monoclinic SnS (P2$_1$/m, #11); r²SCAN+rVV10; hole eff. mass (directional harmonic avg.): 0.161 m₀ [measured: SnS (orthorhombic, Pnma): hole mass 0.95 m_e (density-of-states)]